Q: What does r2SCAN+rVV10 shifted to the HSE06 gap give for La2MgN2I2 [I4/mmm]?
A: The static index of refraction (electronic only) is 2.40, the ion-clamped dielectric constant is 5.77, the real part of the complex refractive index at 589 nm is 2.57, the birefringence Δn at long wavelengths is 0.049, the optical birefringence at 589 nm is 0.049 and the absorption threshold for vertical transitions at α = 1 μm⁻¹ is 2.25 eV.

Q: What does DFT (r2SCAN) give for LuPb2 [I4/mmm]?
A: The number of electrons in occupied 6p states per Pb atom is 2.5 and the occupied Pb 6p band center relative to the Fermi level is -2.31 eV.

Task: estimate the DFT (r2SCAN) result for Sc6SbAs2Se3 [C2/m] (remark: metallic, and in good metals electrons carry most of the heat).
Answer: B/G ratio 1.54, P-wave velocity VP 5.52 km s⁻¹, speed of sound (transverse waves) 3.26 km s⁻¹, average elastic wave velocity vm 3.61 km s⁻¹, Debye temp. 387 K and theoretical minimum κL 0.87 W m⁻¹ K⁻¹

Q: What does DFT (r2SCAN) give for UN [R-3m]?
A: The L* (CIELAB colour) is 76, the a* is -7, the colour coordinate b* is 9 and the CIE 1976 a,b chroma is 12.

Task: estimate the DFT (r2SCAN) result for Cs5Rb2Au5 [C2/m].
Answer: plasma energy 1.62 eV, root mean square (RMS) electron velocity on the Fermi surface 2.74 ×10⁵ m/s, ρλ 54.2 ×10⁻¹⁶ Ω m², plasma frequency along the direction where it is lowest 1.19 eV, largest principal plasma frequency 2.09 eV and ρλ product along the best axis 33.9 ×10⁻¹⁶ Ω m²

Q: What does DFT (r2SCAN) give for CaV2As2 [I4/mmm]?
A: The V quadrupolar coupling constant CQ (absolute value) is 2.83 MHz, the highest pure quadrupole resonance frequency of vanadium is 0.607 MHz, the EFG Vzz (As) is 3.40 ×10²¹ V/m², the arsenic electric field gradient (EFG) asymmetry parameter is 0.00, the As quadrupolar coupling constant CQ (absolute value) is 25.6 MHz and the highest pure quadrupole resonance frequency of arsenic is 12.8 MHz.

Task: estimate the DFT (r2SCAN) result for Sc4Sb3Se [Pmm2].
Answer: calculated energy band gap 0.00 eV

Task: estimate the r2SCAN+rVV10 result for C22H42 [P-1].
Answer: elastic constant C24 3.4 GPa, elastic constant C25 2.1 GPa, elastic constant C26 -0.2 GPa, elastic constant C34 4.5 GPa, elastic constant C35 0.9 GPa and elastic constant C36 3.1 GPa

Task: estimate the r2SCAN shifted to the HSE06 gap result for GdCuW2O8 [P-1].
Answer: refractive index n for 589 nm light polarised at 28° to the c axis 2.22, n (λ = 589 nm, E at 35° to a) 2.37 and principal refractive index at 589 nm (37° from b) 2.48

Task: estimate the DFT (r2SCAN) result for Sc4AsSe2S [P2/m].
Answer: distance between the nearest scandium and sulfur atoms 2.61 angstrom, distance between the nearest scandium and arsenic atoms 2.65 angstrom and distance between the nearest scandium and selenium atoms 2.76 angstrom

Q: What does r2SCAN+rVV10 give for Ca4BiS2 [Cmcm]?
A: The density of states effective mass for electrons is 0.59 m_e, the effective density of states for electrons at T = 300 K is 1.1e+19 cm^-3, the CB1–CB2 separation within the CBM spin channel is 0.13 eV, the effective mass of a hole (m*h) is 1.6 m_e, the hole density-of-states effective mass is 2.5 m_e and the effective density of states in the valence band at 300 K is 1e+20 cm^-3.

Q: What does r2SCAN+rVV10 give for ordered GeBr0.5Cl1.5 [C2/m]?
A: The electron effective mass is 0.54 m_e.